{"formula": "RuAl", "sg": "Pm-3m", "case": "Y on Al's site", "xc": "r2SCAN meta-GGA", "remark": "not checked against measurements", "solution energy (against bulk Y and bulk Al) [eV]": 2.04}
{"formula": "titanium disilicide", "sg": "Fddd", "case": "vanadium-on-Ti substitution, rich limits from the elemental reference phases or the onset of spontaneous vacancy formation, neglecting secondary compound phases", "xc": "RPBE on r2SCAN geometries", "remark": "not checked against measurements", "solution energy (Ti-rich, V from bulk V) [eV]": 0.28, "solution energy (Si-rich, V from bulk V) [eV]": -1.27}
{"formula": "NiSi", "sg": "Pnma", "case": "Cr on Si's site, rich limits set by the pure elements or spontaneous vacancies, ignoring other compounds", "xc": "r2SCAN meta-GGA", "remark": "not checked against measurements", "solution energy (Ni-rich, Cr from bulk Cr) [eV]": 0.73, "solution energy (Si-rich, Cr from bulk Cr) [eV]": 1.67}
{"formula": "ditungsten carbide", "sg": "P-31m", "case": "Zn(C), lowest-energy inequivalent site, rich limits bounded by the elemental phases or spontaneous vacancy formation, competing compounds not considered", "xc": "r2SCAN meta-GGA", "remark": "not checked against measurements", "solution energy (W-rich, Zn from bulk Zn) [eV]": 4.24, "solution energy (C-rich, Zn from bulk Zn) [eV]": 4.32}